{"compound": "MoWYO6", "space_group": "P312", "method": "PBEsol, on the structure from r2SCAN", "optical dielectric constant ε_∞ (PBEsol)": 11.18}
{"compound": "Mn6Sb2S9", "space_group": "P-31m", "method": "PBEsol, on the structure from r2SCAN+rVV10", "optical dielectric constant ε_∞ (PBEsol)": 17.46}
{"compound": "Nb2Fe2Pb3BaO12", "space_group": "P4_2nm", "method": "PBEsol, on the structure from r2SCAN+U", "optical dielectric constant ε_∞ (PBEsol)": 7.74}